Calculated properties

aqueous-phase [WOCl(OH)3(H2O)]−, distorted octahedral geometry, doublet spin state
functional: B3LYP-D4/C-PCM with no outer waters
r(W–Cl): 2.464 Å
bond length R(W–O_oxo): 1.730 Å
shortest W–OH bond length: 1.975 Å
longest W–O(hydroxide) bond length: 1.998 Å
length of the W–O(aqua) bond: 2.495 Å